First-principles data

Compound	Space group	Method	Remark	Result
Al6Ga3CdHg3Pd3Ir8	Pmm2	r²SCAN	-	energy above competing phases 15 meV/atom
Zn2NaKH2Te2	P2_1/m	r²SCAN+rVV10	-	energy above competing phases 45 meV/atom
Zn8RbCsSb2Te6O32	P-1	r²SCAN	-	energy above competing phases 65 meV/atom
Li4Sr3Si2N6	Cm	r²SCAN	-	energy above competing phases 56 meV/atom
RuRe6CN2	P-6m2	r²SCAN	with spin-orbit coupling	energy above competing phases 48 meV/atom
Ti15AuCa16O48	P1	r²SCANh	-	energy above competing phases 22 meV/atom
GaNiGe	R-3m	r²SCAN	-	energy above competing phases 40 meV/atom; states at Fermi level 0.32 per eV per atom
Hf7Li8N12	C2/m	r²SCAN	-	energy above competing phases 22 meV/atom